crystal & space group & case & theory & remark & result \\
\hline
Lu3Ni25 & P3m1 & elements: metals & DFT-r2SCAN & - & minimum anti-site pair energy 0.42 eV \\
Li2TiS3 & C2/m & - & r2SCAN+rVV10 & - & total magnetic moment per atom 0.0 μB per atom \\
Nb10O23 & C2/m & - & DFT-r2SCAN & the magnetic order is undecided & total magnetic moment per atom 0.0 μB per atom \\
RbHf2N3 & P-3m1 & - & DFT-r2SCAN & - & E_f -1.6 eV/atom \\